First-principles data

Compound & Space group & Method & Elastic constant C44 [GPa] & ν (Hill average) & Empirically estimated Vickers hardness [GPa] & Longitudinal sound velocity vl (polycrystalline) [km/s] & Transverse acoustic velocity vT in polycrystalline form [km/s] & Debye temperature from elastic wave velocities [K] \\
\hline
Al₅PAs₃Sb & R3m, no. 160 & PET-OMat-S (machine-learned potential) & 33.23 & 0.258 & 5.616 & 5.695 & 3.253 & 372.0 \\